Calculations on monoclinic Fr4CoO4 (No. 12) with r2SCAN+U+rVV10 yield an electron effective mass for density of states calculations of 13 mₑ, an effective DOS Nc (T = 300 K) of 1.2e+21 per cm³, a splitting between the lowest CB and the next like-spin CB of 0.18 eV, an effective hole mass of 25 mₑ, a m*_DOS,h of 14 mₑ and an effective valence band density of states (300 K) of 1.3e+21 per cm³.

With r²SCAN, we obtain for orthorhombic Hf4NiN2 (No. 63) a modulus of the nitrogen nuclear quadrupole coupling e²Qq/h of 0.159 MHz and a highest N NQR frequency of 0.158 MHz.

With r²SCAN, we obtain for Mg2Pd9Bi (P4/mmm) a real part ε1 of the complex permittivity for 633 nm light of -7.5 and an imaginary part of the dielectric function at 633 nm of 26.

Calculations on monoclinic C6H4Cl2MnN2 (No. 14) with r2SCAN+rVV10 yield an electron effective mass for density of states calculations of 2.8 mₑ, an effective DOS Nc (T = 300 K) of 1.2e+20 per cm³, a splitting between the lowest CB and the next like-spin CB of 0.00 eV, an effective hole mass of 15 mₑ, a m*_DOS,h of 12 mₑ and an effective valence band density of states (300 K) of 1e+21 per cm³.

With HSE, we obtain for monoclinic Ca2PtGaO6 (No. 14) a computed bandgap of 0.0 eV.

Calculations on orthorhombic NbNiTe5 (No. 63) with r2SCAN+rVV10 yield an average net Bader charge per Ni atom of 0.04 e, an average net Bader charge per Nb atom of 1.27 e and an average net Bader charge per Te atom of -0.26 e.

Calculations on monoclinic BaSb2F8 (No. 12) with r2SCAN+rVV10 yield a valence-band separation Ev1 − Ev2 of 0.01 eV.

With r²SCAN, we obtain for RbNa2(O2)2 (P1) a ΔHf of -1.0 eV atom⁻¹.

With r²SCAN, we obtain for orthorhombic Sr2CuUS5 (No. 36) a hole effective mass along the a axis of 1.0 mₑ and a hole effective mass along the c axis of 1.1 mₑ.

With r²SCAN, we obtain for orthorhombic TaPd2 (No. 71) a density of states at the Fermi energy of 0.57 per eV per atom.

With r2SCAN+rVV10, we obtain for monoclinic K2TlPaTe4 (No. 10) a protactinium 5f occupation number per atom of 1.7, a mean energy of the filled protactinium 5f states measured from the valence band edge of -1.21 eV, a tellurium 5s occupation number per atom of 1.7, a mean energy of the filled tellurium 5s states measured from the valence band edge of -10.40 eV, a tellurium 5p occupation number per atom of 4.5 and a mean energy of the filled tellurium 5p states measured from the valence band edge of -1.91 eV.

Calculations on Zn2GaSiAs4 (I-42m) with r²SCAN yield a bulk modulus B of 72 GPa.

With HSE, we obtain for AgMnSnSe4 (Imma) a computed bandgap of 0.0 eV.

Calculations on Rb4U3O8(AsO4)2 (P21/m) with r²SCAN yield a ΔHf of -2.6 eV atom⁻¹.

Calculations on monoclinic Cd2VO3(PO4) (No. 8) with r²SCAN yield a dNN(P–O) of 1.53 angstrom, a dNN(V–O) of 1.68 angstrom and a dNN(Cd–O) of 2.20 angstrom.

With r2SCAN+rVV10, we obtain for monoclinic Ca3Au2Sb2 (No. 12) a gold 5d occupation number per atom of 9.8, a normalized first moment of the occupied Au 5d projected density of states about EF of -4.57 eV, an antimony 5s occupation number per atom of 1.8, a normalized first moment of the occupied Sb 5s projected density of states about EF of -9.37 eV, an antimony 5p occupation number per atom of 4.5 and a normalized first moment of the occupied Sb 5p projected density of states about EF of -2.43 eV.

With r²SCAN, we obtain for rhombohedral Ca3BiRu4O14 (No. 166) an electron effective mass of 1.40 mₑ.

Calculations on KTl2NpF8 (I-4m2) with r²SCAN yield an effective valence band density of states (300 K) of 1.8e+20 per cm³, a VB1–VB2 splitting in the spin channel of the VBM of 0.22 eV and an absolute VBM↑–VBM↓ separation of 0.51 eV.

Calculations on YAg4Si2 (Cmmm) with r²SCAN yield an average net Bader charge per Y atom of 1.74 e, an average net Bader charge per Ag atom of -0.22 e and an average net Bader charge per Si atom of -0.42 e.

Calculations on CaLa2Mg (P4/mmm) with r²SCAN yield a lanthanum 5d occupation number per atom of 2.7, a normalized first moment of the occupied La 5d projected density of states about EF of -0.92 eV, a lanthanum 4f occupation number per atom of 0.1 and a normalized first moment of the occupied La 4f projected density of states about EF of -0.57 eV.

With r²SCAN, we obtain for rhombohedral WCo (No. 166) a ΔHf of 0.1 eV atom⁻¹.

Calculations on monoclinic Sr2YPaP4 (No. 10) with HSE yield a computed minimum direct band gap of 0.83 eV, a computed energy gap including spin-orbit interaction of 0.77 eV and a computed spin-orbit-corrected direct band-gap energy of 0.79 eV.

Calculations on monoclinic CsPbVBr6 (No. 5) with r2SCAN+U+rVV10 yield a me*[010] of 8.0 mₑ and an effective mass mn* for electrons 3° away from the a axis of 21 mₑ.

With r²SCAN, we obtain for orthorhombic Y2Zn3Ge4 (No. 64) a real part ε1 of the complex permittivity for 633 nm light of -1.4 and an imaginary part of the dielectric function at 633 nm of 26.